Calculated properties

Q: What does DFT-r2SCAN give for a Zn atom (bonded to 5 O; 3.99 Å from the defect) at an O vacancy (charge 0; the missing O was bonded to 1 In, 1 Ga and 1 Zn; nearest metals Ga at 1.5 Å, Zn at 1.8 Å, In at 1.8 Å, In at 3.4 Å and Zn at 3.4 Å) in InGaZnO4 (amorphous, quench rate = 3 K/ps) (remark: such values missed their lab check; a learned potential made the glass)?
A: The ⁶⁷Zn quadrupole coupling C_Q (eQV_zz/h) is 18.5 MHz and the electric-field-gradient (EFG) asymmetry η is 0.84.